DFT results

gas-phase reaction AlH2(iBu) → AlH2 + iBu / PBE0-D3(BJ) / reactant Al-C distance to the leaving group 1.962 angstrom / Wiberg-Mayer bond order to the leaving group (total) 0.85 / relaxed bond stiffness (inverse compliance) of the bond being cleaved 218 N/m / q_Bader(LG), reactant (LG = leaving group) -0.74 e / electronic dissociation energy to unrelaxed fragments 363 kJ mol⁻¹
the gas-phase reaction AlMe2(CF3) → AlMe(CF3) + Me / PBE0-D3(BJ) / reactant Al-C distance to the leaving group 1.941 angstrom / Wiberg-Mayer bond order to the leaving group (total) 0.86 / relaxed bond stiffness (inverse compliance) of the bond being cleaved 238 N/m / q_Bader(LG), reactant (LG = leaving group) -0.74 e / electronic dissociation energy to unrelaxed fragments 389 kJ mol⁻¹
gas-phase reaction AlH2(tBu) → AlH2 + tBu / PBE0-D3(BJ) / reactant Al-C distance to the leaving group 1.975 angstrom / Wiberg-Mayer bond order to the leaving group (total) 0.78 / relaxed bond stiffness (inverse compliance) of the bond being cleaved 204 N/m / q_Bader(LG), reactant (LG = leaving group) -0.74 e / electronic dissociation energy to unrelaxed fragments 315 kJ mol⁻¹